{"compound": "Ba3RuPd4Au4", "space_group": "P2", "method": "HSE06", "density of states within about 0.4 eV of the Fermi level [states/eV per atom]": 0.373}
{"compound": "tetragonal Sc1 Sn1 Te1", "space_group": "P4/nmm", "system": "Ti incorporated on the Sc sublattice (TiSc), 1 in 8", "method": "r2SCAN", "density of states within about 0.4 eV of the Fermi level [states/eV per atom]": 0.427}
{"compound": "triclinic Ga3 Pd1 Sr3", "space_group": "P-1", "method": "r2SCAN", "density of states within about 0.4 eV of the Fermi level [states/eV per atom]": 0.667}
{"compound": "CoAgCu6", "space_group": "P4/mmm", "method": "optPBE-vdW", "density of states within about 0.4 eV of the Fermi level [states/eV per atom]": 0.651, "spin polarisation near the Fermi level [%]": -52.23, "largest spin moment on one atom [μB]": 1.179}
{"compound": "orthorhombic Ge4 Y3", "space_group": "Cmcm", "method": "r2SCAN", "density of states within about 0.4 eV of the Fermi level [states/eV per atom]": 0.300}
{"compound": "Fe3Pt2Ni7", "space_group": "P-4m2", "method": "OFR2", "density of states within about 0.4 eV of the Fermi level [states/eV per atom]": 0.833, "spin polarisation near the Fermi level [%]": -58.65, "largest spin moment on one atom [μB]": 3.085}
{"compound": "rhombohedral Ba2 Cr2 O8 Sr1", "space_group": "R3m", "system": "neutral vacant Cr site (VCr) (site 1 of 2), 26-atom cell", "method": "r2SCAN", "density of states within about 0.4 eV of the Fermi level [states/eV per atom]": 0.409, "largest spin moment on one atom [μB]": 0.963}
{"compound": "tetragonal Cu1 Ni3 Sb4 Sr2", "space_group": "P-4m2", "system": "neutral interstitial C atom (Cᵢ), 30-atom cell", "method": "MS-B86bl", "density of states within about 0.4 eV of the Fermi level [states/eV per atom]": 0.442}
{"compound": "orthorhombic Al1 O5 Ti2", "space_group": "Cmcm", "method": "optPBE-vdW", "density of states within about 0.4 eV of the Fermi level [states/eV per atom]": 0.453}
{"compound": "tetragonal Pt5 Sb1 Zr1", "space_group": "P4/mmm", "method": "mBEEF", "density of states within about 0.4 eV of the Fermi level [states/eV per atom]": 0.423}
{"compound": "ScPtSn", "space_group": "P-62m", "method": "r2SCAN", "density of states within about 0.4 eV of the Fermi level [states/eV per atom]": 0.311}
{"compound": "orthorhombic Mo1 Rh2", "space_group": "Pnma", "system": "Fe incorporated on the Rh sublattice (FeRh) (site 1 of 2), 1 in 16", "method": "r²SCAN+rVV10", "density of states within about 0.4 eV of the Fermi level [states/eV per atom]": 0.638}
{"compound": "rhombohedral Ca2 Pt3 Sn1", "space_group": "R-3m", "method": "OFR2", "density of states within about 0.4 eV of the Fermi level [states/eV per atom]": 0.440}
{"compound": "trigonal As1 Rh1 Sc1", "space_group": "P31m", "system": "P incorporated on the As sublattice (PAs) (next to 6 Rh and 3 Sc), 1 in 9", "method": "LDA", "density of states within about 0.4 eV of the Fermi level [states/eV per atom]": 0.661}
{"compound": "rhombohedral Co1 Fe3 Ta2", "space_group": "R-3m", "system": "neutral Co-on-Fe antisite (CoFe), 24-atom cell", "method": "HSE06", "density of states within about 0.4 eV of the Fermi level [states/eV per atom]": 0.595, "spin polarisation near the Fermi level [%]": 48.14, "net spin moment of the cell [μB]": 40.23, "largest spin moment on one atom [μB]": 3.123}
{"compound": "Au7Al3", "space_group": "P63mc", "system": "neutral Au vacancy (7-fold site), 40-atom cell", "method": "HSE06", "density of states within about 0.4 eV of the Fermi level [states/eV per atom]": 0.244}
{"compound": "orthorhombic Nb₃Ge (triniobium germanide)", "space_group": "Cmcm", "method": "HSE06", "density of states within about 0.4 eV of the Fermi level [states/eV per atom]": 0.490}
{"compound": "L12 CrPt3", "space_group": "Pm-3m", "system": "Ir substituting for Cr, 1 in 8", "method": "PBEsol", "remark": "doubtful", "density of states within about 0.4 eV of the Fermi level [states/eV per atom]": 1.178, "spin polarisation near the Fermi level [%]": 43.37, "net spin moment of the cell [μB]": 16.97, "largest spin moment on one atom [μB]": 2.731}
{"compound": "tetragonal Hf1 Se1 Ta1", "space_group": "P4/nmm", "system": "W incorporated on the Ta sublattice (WTa), 1 in 8", "method": "HSE06+D3(BJ)", "density of states within about 0.4 eV of the Fermi level [states/eV per atom]": 0.369}
{"compound": "orthorhombic Ag3 Si1 Te4", "space_group": "Pmn2₁", "system": "neutral vacant Ag site (VAg) (site 1 of 2), 32-atom cell", "method": "HSE06", "density of states within about 0.4 eV of the Fermi level [states/eV per atom]": 0.488}
{"compound": "orthorhombic Au1 Ba3", "space_group": "Cmcm", "system": "neutral vacant Au site (VAu), 24-atom cell", "method": "PBEsol", "density of states within about 0.4 eV of the Fermi level [states/eV per atom]": 1.300}
{"compound": "LaCo", "space_group": "R-3m", "system": "Ni substituting for Co, 1 in 14", "method": "r2SCAN", "density of states within about 0.4 eV of the Fermi level [states/eV per atom]": 1.372}
{"compound": "hexagonal Al1 C3 Hf2 Ta2", "space_group": "P6₃/mmc", "method": "BEEF-vdW", "density of states within about 0.4 eV of the Fermi level [states/eV per atom]": 0.259}
{"compound": "MoNiCu", "space_group": "P-6m2", "system": "neutral Mo-on-Cu antisite, 36-atom cell", "method": "PBEsol", "density of states within about 0.4 eV of the Fermi level [states/eV per atom]": 0.567}
{"compound": "G-phase MnAl₁₂", "system": "Cr incorporated on the Al sublattice (CrAl), 1 in 24", "method": "PBEsol+SOC", "density of states within about 0.4 eV of the Fermi level [states/eV per atom]": 0.420, "net spin moment of the cell [μB]": 3.576, "largest spin moment on one atom [μB]": 2.678, "largest orbital moment on one atom, in size [μB]": 0.011}
{"compound": "cubic Ca3 Ga1 N1", "space_group": "Pm-3m", "system": "neutral vacant Ga site (VGa), 35-atom cell", "method": "mBEEF", "density of states within about 0.4 eV of the Fermi level [states/eV per atom]": 0.585}
{"compound": "orthorhombic Se2 Ta1 Te2", "space_group": "Pma2", "method": "PBEsol+SOC", "density of states within about 0.4 eV of the Fermi level [states/eV per atom]": 0.329}
{"compound": "rhombohedral Al1 Ru4 Ta1 Ti2", "space_group": "R3m", "system": "Nb incorporated on the Ta sublattice (NbTa), 1 in 4", "method": "PBEsol", "density of states within about 0.4 eV of the Fermi level [states/eV per atom]": 0.186}
{"compound": "orthorhombic In3 Sn5", "space_group": "Pmmm", "system": "neutral Sn-on-In antisite (SnIn) (next to 2 In and 10 Sn), 32-atom cell", "method": "PBEsol", "density of states within about 0.4 eV of the Fermi level [states/eV per atom]": 0.513}
{"compound": "corundum-type titanium sesquioxide", "space_group": "R-3c", "system": "Si incorporated on the O sublattice (SiO), 1 in 24", "method": "HISS", "density of states within about 0.4 eV of the Fermi level [states/eV per atom]": 0.002}
{"compound": "tetragonal O9 Ru1 Sr3 Zr2", "space_group": "P4/mmm", "system": "Ca incorporated on the Sr sublattice (CaSr) (site 1 of 2), 1 in 6", "method": "HSE12s", "density of states within about 0.4 eV of the Fermi level [states/eV per atom]": 0.002, "net spin moment of the cell [μB]": 4, "largest spin moment on one atom [μB]": 1.292}
{"compound": "ScTiAs2", "space_group": "C2/m", "method": "r2SCAN", "density of states within about 0.4 eV of the Fermi level [states/eV per atom]": 0.490, "energy of mixing from ScAs and TiAs in the P63/mmc structure [meV/atom]": 43.04}